Simulation summary

Q: What does r²SCAN + SOC give for cubic vacancy-ordered double perovskite Rb2TeI6 (remark: The undoped crystal's own electrons and holes change the coefficient by 10 μV/K or more up to 10¹⁸ per cm³ at 900 K, and the second set's often at heavier doping and lower temperature too. Those values hang on the gap, and on giving electrons and holes the same relaxation time. r2SCAN usually makes a gap too narrow. HSE06 gives these bands a gap of 1.51 eV)?
A: The undoped Seebeck coefficient (600 K) is -715 μV/K and the undoped Seebeck coefficient (900 K) is -520 μV/K.